Formula; Space group; Functional; Remark; Result
tetragonal TaV₅Mo₂; I4/mmm, #139; r²SCAN; -; "wavelength at the reflectance minimum 440 nm; reflectance at the dip minimum 53 %"
Rb3Tl3CdF8; R-3m; HSE; -; "calculated direct band gap 4.96 eV; calculated band-gap energy (incl. SOC) 4.78 eV; calculated min. direct gap (incl. SOC) 4.78 eV"
monoclinic difluorobenzene (C₆H₄F₂); P2₁/c, #14; r2SCAN+rVV10; -; electron effective mass 2.90 m_0
Cs2U3TaO12; C2/m; r2SCAN+U; -; "stiffness coefficient c44 46.0 GPa; stiffness coefficient c55 50.4 GPa; stiffness coefficient c66 51.0 GPa; stiffness coefficient c15 -14.6 GPa; stiffness coefficient c25 7.4 GPa; stiffness coefficient c35 -3.1 GPa"
triclinic PtSi₃As₂; P1, #1; r2SCAN shifted to the HSE06 gap; -; "n∞ 4.16; ion-clamped dielectric constant 17.3; 589 nm refractive index 5.02; static electronic birefringence 0.259; birefringence at 589 nm 0.452; direct absorption edge (α = 1 μm⁻¹) 1.30 eV"
hexagonal PuHS; P-6m2, #187; HSE; -; calculated direct band gap 1.09 eV
orthorhombic Sr₂YFeO₅; Cmc2₁, #36; r2SCAN+U shifted to the HSE06 gap; -; "n (E ∥ a, λ = 589 nm) 1.99; refractive index along the b axis at 589 nm 1.96; refractive index along the c axis at 589 nm 1.96"
tetragonal Ac₂GeMoO₈; I-4, #82; r²SCAN; -; "effective mass of conduction electrons within the a–b plane 3.4 m_0; effective electron mass in the c direction 47 m_0"
MoRh2Zn; P4/mmm; r²SCAN; -; ΔEf -0.3 eV per atom
BaAlIrO6; P312; r²SCAN; elastically unstable; ρ 5.85 g/cc
RuZn3; I4/mmm; r²SCAN; -; "mean Ru Bader volume 17.4 Å³; mean Zn Bader volume 12.2 Å³"
trigonal Tl₂NiPt₃Se₆; P-3m1, #164; r2SCAN shifted to the HSE06 gap; -; "calculated absorption edge offset above Eg 0.14 eV; direct absorption edge (α = 10 μm⁻¹) 0.86 eV; optical absorption coefficient for vertical transitions at a wavelength of 589 nm 31 per μm; η_max of an ideal 0.5 μm thick solar cell (direct transitions only) 3.3 %"
triclinic CsAg₂AuBr₈; P-1, #2; r2SCAN+rVV10; -; "nearest-neighbour spacing d(Br–Br) 2.42 Å; distance between the nearest gold and bromine atoms 2.45 Å; distance between the nearest silver and bromine atoms 2.63 Å; distance between the nearest cesium and bromine atoms 3.74 Å"
orthorhombic MgFeGeO₄; Imma, #74; r2SCAN+U; -; separation of the two highest valence bands in the VBM spin channel 0.00 eV
cubic Ba₃InO; Pm-3m, #221; r2SCAN+rVV10; -; "ε″ (interband, 0.5 eV) 24; ε″ (interband, 0.75 eV) 10; ε″ (interband, 1 eV) 8.6; ε″ (interband, 1.25 eV) 8.2; ε″ (interband, 1.5 eV) 9.3; ε″ (interband, 2 eV) 8.9"
Zr5In2Si2; Cmce; r²SCAN; -; "Zr 4d contribution to N(EF) in states per eV per Zr atom 0.77; In 5s contribution to N(EF) in states per eV per In atom 0.042; In 5p contribution to N(EF) in states per eV per In atom 0.28; Si 3p contribution to N(EF) in states per eV per Si atom 0.058"